{"formula": "CaLaS2", "sg": "P4/mmm, No. 123", "case": "(110) surface plane, 17.2 Å thick film", "xc": "r2SCAN", "D(E) averaged from about 0.2 eV below to about 0.2 eV above EF [states/eV per atom]": 0.307}